First-principles data

1. beta-trisilicon tetranitride in P63/m, Rh_Si center, charge +1: DFT (PBEsol) (remark: its small supercell probably lowers the symmetry) shortest Rh–N interatomic distance 1.81 Å, Rh–N stretching force constant for the nearest N atom 24.5 eV/Å², 2nd to 3rd shortest Rh–N interatomic distance 1.91 Å, k_stretch(Rh–N) for the 2nd–3rd closest N atoms to Rh 15.4 eV/Å², interatomic distance r(Rh–N) to the 4th closest N atom 1.95 Å, Rh–N stretching force constant for the 4th nearest N atom 11.6 eV/Å²